Calculated properties

| Compound | Space group | System | Method | Remark | Result |
|---|---|---|---|---|---|
| delta-Pd2Al3 | P-3m1 | vanadium dopant on a palladium site, 1 in 18 | PBEsol+DMFT | - | maximum PM-phase persistent d-shell moment 2.838 μB; largest equal-time local magnetic moment of any d shell 3.193 μB |
| ScRuPb2O6 | P2_1/c | - | PBEsol+DMFT | not the ground state | maximum PM-phase persistent d-shell moment 2.268 μB; largest equal-time local magnetic moment of any d shell 2.595 μB |
| Co2Cu2In2BiSb | Pm | - | PBEsol+DMFT | - | maximum PM-phase persistent d-shell moment 0.343 μB; largest equal-time local magnetic moment of any d shell 1.418 μB; quasiparticle mass enhancement factor m*/m_b 1.504 |
| Rb2CoF4 | I4/mmm | (001)-oriented surface, 6.8 Å film | PBEsol+DMFT | - | maximum PM-phase persistent d-shell moment 2.929 μB; largest equal-time local magnetic moment of any d shell 2.941 μB |
| VMnNiGa | F-43m | - | PBEsol+DMFT | - | maximum PM-phase persistent d-shell moment 0.516 μB; largest equal-time local magnetic moment of any d shell 1.981 μB; quasiparticle mass enhancement factor m*/m_b 1.507 |
| Sn2NiF6 | P-3 | - | PBEsol+DMFT | - | maximum PM-phase persistent d-shell moment 1.931 μB; largest equal-time local magnetic moment of any d shell 1.949 μB |
| Mn3Pt12Ga | P4/mmm | Ir substituting for Pt (site 3 of 5), 8.33% Ir | PBEsol+DMFT | - | maximum PM-phase persistent d-shell moment 3.876 μB; largest equal-time local magnetic moment of any d shell 3.993 μB |
| hexagonal V5Si3 | - | - | PBEsol+DMFT | - | maximum PM-phase persistent d-shell moment 0.460 μB; largest equal-time local magnetic moment of any d shell 1.950 μB |
| Fe2Ru4InGa | P4/mmm | - | PBEsol+DMFT | - | maximum PM-phase persistent d-shell moment 2.692 μB; largest equal-time local magnetic moment of any d shell 2.892 μB |
| MnFe2Pd4Ni5 | P4/mmm | - | PBEsol+DMFT | - | maximum PM-phase persistent d-shell moment 3.582 μB; largest equal-time local magnetic moment of any d shell 3.739 μB |
| Ba4RhAu | P4/mmm | - | PBEsol+DMFT | - | maximum PM-phase persistent d-shell moment 0.000 μB; largest equal-time local magnetic moment of any d shell 0.872 μB; quasiparticle mass enhancement factor m*/m_b 1.008 |
| NbCrTe5 | P2_1/m | - | PBEsol+DMFT | - | maximum PM-phase persistent d-shell moment 3.229 μB; largest equal-time local magnetic moment of any d shell 3.462 μB |
| HfTiN2 | I4_1/amd | - | PBEsol+DMFT | - | maximum PM-phase persistent d-shell moment 0.145 μB; largest equal-time local magnetic moment of any d shell 1.466 μB |
| LaMnTiGe2 | I-4m2 | (100)-oriented surface, 4.1 Å film | PBEsol+DMFT | - | maximum PM-phase persistent d-shell moment 2.220 μB; largest equal-time local magnetic moment of any d shell 2.818 μB |
| Fe2In3GaSe8 | C2 | - | PBEsol+DMFT | - | maximum PM-phase persistent d-shell moment 3.308 μB; largest equal-time local magnetic moment of any d shell 3.385 μB |
| Y5NiSe4 | I4/m | (001)-oriented surface, 11.4 Å film | PBEsol+DMFT | - | maximum PM-phase persistent d-shell moment 0.041 μB; largest equal-time local magnetic moment of any d shell 1.043 μB; quasiparticle mass enhancement factor m*/m_b 1.015 |